DFT results

crystal	space group	system	functional	result
CdI2-type PtO2	-	2D form, 2-layer stack	PBE+D3(BJ)	mean distance to the nearest neighbour 2.042 Å; height between the outermost atoms 6.114 Å; mean spacing of the layers 4.221 Å
CoSe	P63/mmc	(11-20) surface, 5.3 Å film	DFT (PBEsol)	mean distance to the nearest neighbour 2.284 Å; distance between the film's outermost nuclei 3.671 Å; shortest distance between two atoms 2.240 Å